Simulation summary

At the r2SCAN+rVV10 level, the (110) facet of PbSe (lead(II) selenide) [Pm-3m] (PbSe termination above PbSe) shows an outward displacement of the outermost Pb atoms relative to the slab centre of 0.01 Å and an outward displacement of the outermost Se atoms relative to the slab centre of 0.04 Å.

According to r2SCAN+U, the CaMnF₅ (11-2) surface [C2/c] (F termination above F and F) has an E − E_VBM of occupied surface states of 0.31 eV and a tensile surface stress τ averaged over in-plane directions of 0.7 N/m.

According to HSE, a boron-on-nitrogen antisite complexed with a substitutional carbon impurity at the nitrogen site in hexagonal boron nitride (remark: B_N–C_N(+3) may not be converged; B_N(+1) may not be converged) has a binding energy of the complex (energy released on pairing) for E_F at the VBM of 2.06 eV.

According to r²SCAN, the (101) surface of Cu2FeSnSe4 [I-42m] (ending in half a plane of Sn over Se, from the bulk band edges) has a CBM depth below vacuum of 5.0 eV.

According to r2SCAN+rVV10 with HSE06 band edges, a substitutional neodymium impurity at the arsenic site in SiAs₄Se₈ [F-43m] (in the growth environment that most promotes this defect) has a formation energy with the Fermi level at midgap of 0.71 eV.

According to r2SCAN+rVV10, the Mg(ClO₄)₂·2H₂O (001) surface [C2/m] (O termination above Cl, from the bulk band edges) has an IP of 9.3 eV.

According to r2SCAN with HSE06 band edges, Sr on Bi's site in Sr2Bi2O2S3 [C2/m] has a (0/-) CTL above the VBM of 0.01 eV and a (0/-) CTL below the CBM of 2.07 eV.

According to r2SCAN+rVV10 with HSE06 band edges, a substitutional nitrogen impurity at the selenium site in CdIn₄As₄Se [R3m] (in the growth environment that most promotes this defect) has a formation energy in the 0 charge state with the Fermi level at the valence band maximum of 2.49 eV and a formation energy in the -1 charge state with the Fermi level at the valence band maximum of 2.53 eV.

According to HSE, a substitutional titanium impurity at the zirconium site complexed with a vacancy on the zirconium sublattice in m-zirconium oxide (remark: the host may rearrange around Ti_Zr–v_Zr(0); Ti_Zr–v_Zr can rearrange into a lower defect; the host may rearrange around Ti_Zr(+2); the host may rearrange around v_Zr(0); v_Zr can rearrange into a lower defect) has a binding energy of the complex (energy released on pairing) for Fermi level at the host's own trapped hole's level of 0.16 eV.

At the r2SCAN with HSE06 band edges level, Cr on Ge's site in Ag2CdGeS4 [Pmn21] shows a (+/0) CTL above the VBM of 0.37 eV, a (+/0) CTL below the CBM of 1.38 eV, a (0/-) CTL above the VBM of 1.47 eV and a (0/-) CTL below the CBM of 0.28 eV.

According to r2SCAN+rVV10 with HSE06 band edges, a substitutional magnesium impurity at the aluminum site in Ag₂GaAlTe₄ [I-4] has a (0/-) CTL above the VBM of 0.05 eV and a (0/-) CTL below the CBM of 1.59 eV.

At the r2SCAN+rVV10 with HSE06 band edges level, a substitutional fluorine impurity at the sulfur site in HgCd₂S₃ [Cc] (4a position (0.37, 0.42, 0.12), optimal growth conditions for forming this defect) shows a formation energy in the +1 charge state with the Fermi level at the valence band maximum of -0.17 eV and a formation energy in the -1 charge state with the Fermi level at the valence band maximum of 2.59 eV.

At the r2SCAN+U level, the (010) surface of ZnV3O8 [Iba2] (ending in half a plane of O over half a plane of O and O) shows an E − E_VBM of occupied surface states of 0.43 eV and a tensile surface stress τ averaged over in-plane directions of 0.6 N/m.

At the r2SCAN+rVV10 with HSE06 band edges level, a vacancy on the mercury sublattice in MgHg₂Se₃ [Imm2] (remark: further charges may be stable) shows a (2+/0) CTL above the VBM of 0.27 eV, a (2+/0) CTL below the CBM of 0.70 eV, a (0/2-) CTL above the VBM of 0.46 eV and a (0/2-) CTL below the CBM of 0.51 eV.

According to r²SCAN, a dilute S solute in Mn₂CoAl [F-43m] (remark: it replaces Al) has a solution energy at the solubility limit of 3.06 eV, a ΔV on adding the solute of -1.4 Å³ per solute atom and a solute magnetic moment of 0.2 μB.

According to r²SCAN, the orthorhombic lanthanum gallate (100) surface [Pnma] (O termination above LaGaO) has a theoretical forbidden gap width at the crystal surface of 3.30 eV.